Computed values

Calculations on Al_Fe (q = 0) in Al8Fe4Tb [I4/mmm, No. 139] (26-atom host supercell) with GGA-PBEsol yield an electronic DOS in a window of about ±0.4 eV centered on the Fermi energy of 0.998 states/eV per atom, a spin polarisation of the electronic states near the Fermi level of -57.67 %, a net μ<sub>spin</sub> per cell of 19.89 Bohr magnetons and a maximum atom-resolved spin moment of 5.916 Bohr magnetons. With HSE, we obtain for Ni<sub>3</sub>GaC [R-3m] an electronic DOS in a window of about ±0.4 eV centered on the Fermi energy of 0.307 states/eV per atom. With DFT-LDA, we obtain for Vac<sub>Y</sub> (q = 0) (site 3 of 3) in LaY<sub>3</sub>O<sub>6</sub> [R3] (70-atom cell, chemical potentials of the pure elements) (remark: doubtful: it includes the strain energy of another functional's geometry) a formation energy E<sub>f</sub> of 13.9 eV. Calculations on AgAl<sub>6</sub> [R-3m] with PET-MAD-S 1.6 (machine-learned potential) (remark: without LO-TO splitting) yield a maximum zone-center phonon frequency (no LO-TO splitting) of 336 cm⁻¹. Calculations on Mg<sub>2</sub>CuInS<sub>4</sub> [I-42m] with HSEsol yield an electron effective mass of 0.22 m₀. With HSE, we obtain for LaIr2Ga2 [I4/mmm] an electronic DOS in a window of about ±0.4 eV centered on the Fermi energy of 0.367 states/eV per atom. Calculations on a neutral Ru vacancy (14-fold site) in Ta5Ru6Cu [Immm] (24-atom cell, from the pure elements) with r²SCAN yield a formation energy E<sub>f</sub> of 1.5 eV. With GGA-PBEsol, we obtain for the (010) surface of Sc<sub>2</sub>V<sub>2</sub>O<sub>7</sub> [C2/m] (8.9-Å-thick slab) an electron affinity χ of 3.3 eV. Calculations on Cs<sub>2</sub>VF<sub>2</sub>Br<sub>4</sub> [I4/mmm] with GGA-PBEsol yield a maximum atom-resolved spin moment of 0.928 Bohr magnetons. Calculations on Mn substituting for Ti (site 2 of 3) in Ti4Pt3 [R-3] (1 in 16) with HSE yield a spin polarisation of the electronic states near the Fermi level of -0.21 %, a net μ<sub>spin</sub> per cell of 1.557 Bohr magnetons and a maximum atom-resolved spin moment of 4.215 Bohr magnetons. With GGA-PBEsol, we obtain for the (11-20) surface of RbCrVCl<sub>6</sub> [P312] (12.4-Å-thick slab) a VBM depth below vacuum of 4.9 eV. Calculations on N<sub>i</sub> (q = 0) in UCoAs<sub>2</sub> [P4/nmm] (32 atoms per supercell) with GGA-PBEsol yield a spin polarisation of the electronic states near the Fermi level of 41.52 % and a maximum atom-resolved spin moment of 1.300 Bohr magnetons.